Simulation summary

tetragonal NbRu$_{2}$Pd [P4/mmm]
functional: DFT-r2SCAN
reflectance (λ = 450 nm): 66 %
reflectance (λ = 550 nm): 66 %
reflectance (λ = 633 nm): 66 %
reflectance (λ = 650 nm): 66 %

tetragonal Sc$_{5}$CN$_{4}$ [I4/m]
functional: DFT-r2SCAN
reflectance (λ = 450 nm): 25 %
reflectance (λ = 550 nm): 28 %
reflectance (λ = 633 nm): 31 %
reflectance (λ = 650 nm): 32 %

monoclinic Ag$_{2}$GaAl [C2/c]
functional: DFT-r2SCAN
reflectance (λ = 450 nm): 74 %
reflectance (λ = 550 nm): 72 %
reflectance (λ = 633 nm): 72 %
reflectance (λ = 650 nm): 72 %

SmOs2 [P63/mmc]
functional: DFT-r2SCAN
reflectance (λ = 450 nm): 59 %
reflectance (λ = 550 nm): 61 %
reflectance (λ = 633 nm): 65 %
reflectance (λ = 650 nm): 65 %

monoclinic Mg$_{2}$InGa$_{3}$ [C2/c]
functional: DFT-r2SCAN
reflectance (λ = 450 nm): 87 %
reflectance (λ = 550 nm): 87 %
reflectance (λ = 633 nm): 87 %
reflectance (λ = 650 nm): 87 %

orthorhombic Rh$_{5}$Al$_{2}$As [Pbam]
functional: DFT-r2SCAN
reflectance (λ = 450 nm): 58 %
reflectance (λ = 550 nm): 58 %
reflectance (λ = 633 nm): 58 %
reflectance (λ = 650 nm): 57 %

tetragonal BaZn$_{2}$Al$_{2}$ [I4/mmm]
functional: DFT-r2SCAN
reflectance (λ = 450 nm): 54 %
reflectance (λ = 550 nm): 54 %
reflectance (λ = 633 nm): 53 %
reflectance (λ = 650 nm): 52 %

Am2Ta2O7 [Fd-3m]
functional: DFT-r2SCAN
reflectance (λ = 450 nm): 15 %
reflectance (λ = 550 nm): 16 %
reflectance (λ = 633 nm): 8 %
reflectance (λ = 650 nm): 8 %

Cu4AgAu3 [I4/mmm]
functional: DFT-r2SCAN
reflectance (λ = 450 nm): 53 %
reflectance (λ = 550 nm): 64 %
reflectance (λ = 633 nm): 74 %
reflectance (λ = 650 nm): 78 %

tetragonal CuAg$_{2}$Zn [P4mm]
functional: DFT-r2SCAN
reflectance (λ = 450 nm): 72 %
reflectance (λ = 550 nm): 91 %
reflectance (λ = 633 nm): 93 %
reflectance (λ = 650 nm): 93 %

cubic Y$_{6}$In$_{2}$C [Fm$\bar{3}$m]
functional: DFT-r2SCAN
reflectance (λ = 450 nm): 45 %
reflectance (λ = 550 nm): 42 %
reflectance (λ = 633 nm): 52 %
reflectance (λ = 650 nm): 52 %

Y2Mn5B4 [Fmmm]
functional: DFT-r2SCAN
reflectance (λ = 450 nm): 44 %
reflectance (λ = 550 nm): 46 %
reflectance (λ = 633 nm): 46 %
reflectance (λ = 650 nm): 47 %

orthorhombic Hf$_{4}$SiN$_{2}$ [Cmcm]
functional: DFT-r2SCAN
reflectance (λ = 450 nm): 43 %
reflectance (λ = 550 nm): 51 %
reflectance (λ = 633 nm): 53 %
reflectance (λ = 650 nm): 53 %

orthorhombic Y$_{2}$CoGe [Amm2]
functional: DFT-r2SCAN
reflectance (λ = 450 nm): 47 %
reflectance (λ = 550 nm): 50 %
reflectance (λ = 633 nm): 49 %
reflectance (λ = 650 nm): 50 %

tetragonal Ag$_{5}$Zn$_{4}$In [P4/mmm]
functional: DFT-r2SCAN
reflectance (λ = 450 nm): 74 %
reflectance (λ = 550 nm): 71 %
reflectance (λ = 633 nm): 73 %
reflectance (λ = 650 nm): 73 %

trigonal PtAs [P$\bar{3}$m1]
functional: DFT-r2SCAN
reflectance (λ = 450 nm): 64 %
reflectance (λ = 550 nm): 58 %
reflectance (λ = 633 nm): 52 %
reflectance (λ = 650 nm): 52 %

AgTiTe3 [P21/m]
functional: r2SCAN+rVV10
reflectance (λ = 450 nm): 33 %
reflectance (λ = 550 nm): 38 %
reflectance (λ = 633 nm): 48 %
reflectance (λ = 650 nm): 49 %

tetragonal Ti$_{2}$CoGa$_{2}$ [I4$_{1}$/amd]
functional: DFT-r2SCAN
reflectance (λ = 450 nm): 54 %
reflectance (λ = 550 nm): 53 %
reflectance (λ = 633 nm): 56 %
reflectance (λ = 650 nm): 56 %

tetragonal LuAg$_{4}$ [I4/m]
functional: DFT-r2SCAN
reflectance (λ = 450 nm): 58 %
reflectance (λ = 550 nm): 65 %
reflectance (λ = 633 nm): 65 %
reflectance (λ = 650 nm): 64 %

tetragonal La$_{4}$Co$_{3}$Al$_{16}$ [P4/mmm]
functional: DFT-r2SCAN
reflectance (λ = 450 nm): 56 %
reflectance (λ = 550 nm): 57 %
reflectance (λ = 633 nm): 54 %
reflectance (λ = 650 nm): 54 %

hexagonal Hf$_{4}$C$_{2}$AsTe [P$\bar{6}$m2]
functional: DFT-r2SCAN
reflectance (λ = 450 nm): 33 %
reflectance (λ = 550 nm): 46 %
reflectance (λ = 633 nm): 51 %
reflectance (λ = 650 nm): 51 %

Sr2Zn3Al2 [C2/m]
functional: DFT-r2SCAN
reflectance (λ = 450 nm): 61 %
reflectance (λ = 550 nm): 62 %
reflectance (λ = 633 nm): 61 %
reflectance (λ = 650 nm): 61 %

Y5Sc3S8 [R-3m]
functional: DFT-r2SCAN
reflectance (λ = 450 nm): 35 %
reflectance (λ = 550 nm): 73 %
reflectance (λ = 633 nm): 83 %
reflectance (λ = 650 nm): 85 %

TiNiAu [I4mm]
functional: DFT-r2SCAN
reflectance (λ = 450 nm): 61 %
reflectance (λ = 550 nm): 52 %
reflectance (λ = 633 nm): 49 %
reflectance (λ = 650 nm): 49 %

tetragonal CeBiNpN$_{2}$ [I4mm]
functional: DFT-r2SCAN
reflectance (λ = 450 nm): 34 %
reflectance (λ = 550 nm): 40 %
reflectance (λ = 633 nm): 44 %
reflectance (λ = 650 nm): 45 %

tetragonal Cu$_{2}$AsS$_{4}$ [I$\bar{4}$2m]
functional: DFT-r2SCAN
reflectance (λ = 450 nm): 24 %
reflectance (λ = 550 nm): 17 %
reflectance (λ = 633 nm): 27 %
reflectance (λ = 650 nm): 27 %

Cr3GeC2 [P63/mmc]
functional: DFT-r2SCAN
reflectance (λ = 450 nm): 41 %
reflectance (λ = 550 nm): 51 %
reflectance (λ = 633 nm): 53 %
reflectance (λ = 650 nm): 53 %

Ca2Pd3ZnAl4 [P-4m2]
functional: DFT-r2SCAN
reflectance (λ = 450 nm): 65 %
reflectance (λ = 550 nm): 73 %
reflectance (λ = 633 nm): 74 %
reflectance (λ = 650 nm): 75 %

orthorhombic Sb$_{2}$Te [Cmcm]
functional: r2SCAN+rVV10
reflectance (λ = 450 nm): 87 %
reflectance (λ = 550 nm): 88 %
reflectance (λ = 633 nm): 89 %
reflectance (λ = 650 nm): 89 %

trigonal PrAlSi$_{2}$ [P$\bar{3}$m1]
functional: DFT-r2SCAN
reflectance (λ = 450 nm): 48 %
reflectance (λ = 550 nm): 50 %
reflectance (λ = 633 nm): 52 %
reflectance (λ = 650 nm): 52 %

monoclinic Sr$_{3}$Pd$_{2}$Cu$_{4}$ [C2/m]
functional: DFT-r2SCAN
reflectance (λ = 450 nm): 47 %
reflectance (λ = 550 nm): 46 %
reflectance (λ = 633 nm): 47 %
reflectance (λ = 650 nm): 47 %

tetragonal Ba$_{2}$ZnGa$_{3}$Sn$_{4}$ [P$\bar{4}$m2]
functional: DFT-r2SCAN
reflectance (λ = 450 nm): 61 %
reflectance (λ = 550 nm): 62 %
reflectance (λ = 633 nm): 58 %
reflectance (λ = 650 nm): 58 %